Simulation summary

The etch step (*NH)(*O)2SiF + CH3F(g) → (*O)2SiF2···*NH(CH3) (CH3F adding across the Si-N back bond; NH in place of one of the site's O neighbours) on α-cristobalite SiO2(101) with 4.9 ≡Si-OH per nm² (one OH per surface Si bearing it) (1.63 nm² cell) was studied in transition-state theory on RPBE//r2SCAN+rVV10 (remark: r2SCAN+rVV10 missed its lab check on barriers), where its log10 of the rate in s⁻¹ at which a free site reacts over the barrier with the gas at 1 Torr, 25 °C equals -46.1, its log10 of the rate in s⁻¹ at which a free site reacts over the barrier with the gas at 1 Torr, 250 °C equals -25.6 and its log10 of the rate in s⁻¹ at which a free site reacts over the barrier with the gas at 1 Torr, 600 °C equals -14.5.
The etch step (*Ge)2(*GeF)SiF + HF(g) → (*Ge)(*GeF)SiF2 + *GeH (HF breaking the Si-Ge back bond; Ge in place of three of the site's Si neighbours) on Si(100)-(2×1), with one F on each dimer atom (1.18 nm² cell) was studied in transition-state theory on rev-vdW-DF2//r2SCAN+rVV10 (remark: r2SCAN+rVV10 missed its lab check on barriers), where its log base 10 of the number of barrier crossings per second per open site from the gas at 25 °C and 1 Torr equals -13.9, its log base 10 of the number of barrier crossings per second per open site from the gas at 250 °C and 1 Torr equals -6.7, its log base 10 of the number of barrier crossings per second per open site from the gas at 600 °C and 1 Torr equals -2.8, its log₁₀[k(25 °C)/s⁻¹] for reaction from the adsorbed complex equals -9.8, its log₁₀[k(250 °C)/s⁻¹] for reaction from the adsorbed complex equals -0.6 and its log₁₀[k(600 °C)/s⁻¹] for reaction from the adsorbed complex equals 4.3.
The reaction Ge2H6(g) → GeH3* + GeH3* (dissociative adsorption; GeH3 goes to the Ge atom and GeH3 to the Si atom) at the two atoms of one dimer (bare Ge and bare Si) on Ge(001)-(2×1):H surface, apart from the reacting sites (2.56 nm² cell) was studied in transition-state theory on rev-vdW-DF2//r2SCAN+rVV10 (remark: r2SCAN+rVV10 missed its lab check on barriers), where its decadic logarithm of the rate per available site in 1/s, from the gas phase over the barrier, at 1 Torr and 300 °C equals -1.2, its decadic logarithm of the rate per available site in 1/s, from the gas phase over the barrier, at 1 Torr and 400 °C equals -0.8, its decadic logarithm of the rate per available site in 1/s, from the gas phase over the barrier, at 1 Torr and 500 °C equals -0.5, its lg(k/s⁻¹), adsorbed state → TS, at 300 °C equals 5.6, its lg(k/s⁻¹), adsorbed state → TS, at 400 °C equals 6.6 and its lg(k/s⁻¹), adsorbed state → TS, at 500 °C equals 7.4.